Task: estimate the rev-vdW-DF2 result for N2 adsorbed on Rh(111) precovered with 7.0 Cl per nm² (1.01 nm² cell).
Answer: length of the N–N bond in the adsorbed state 1.10 Å